DFT results

Crystal; Space group; Theory; Result
W3Bi17O34; No. 1; r2SCAN+U+rVV10; lowest optical vibration 33 cm⁻¹
SnPb7Te8; No. 225; r2SCAN+rVV10; "lowest optical vibration 17 cm⁻¹; highest vibration at Γ, with the longitudinal shift 120 cm⁻¹"
FeGd3O6; No. 36; r2SCAN+rVV10; lowest optical vibration 75 cm⁻¹
TaWO5; C2/c; r2SCAN+U; lowest optical vibration -80 cm⁻¹
ferrous titanate; No. 9; r2SCAN+U; lowest optical vibration 170 cm⁻¹
rubidium ozonide; No. 14; r²SCAN; lowest optical vibration 44 cm⁻¹